Crystal; Space group; System; Functional; Remark; Surface energy σ [J m-2]
SrAg2GaS4; I-42m; (100) surface, 6.7 Å film; HSE06; doubtful: it includes the strain energy of another functional's geometry; 0.36
(110)-oriented Ti₂RuRh surface; Fm-3m; 10.8 Å thick; CHGNet 0.3.0 (machine-learned potential); -; 0.89
(001)-oriented YScIr surface; Pnma; 12.8 Å thick; MS-B86bl; doubtful: it includes the strain energy of another functional's geometry; 1.15
Ca3LaGe2; Pmc21; (110) surface, 4.2 Å film; PBEsol; -; 0.76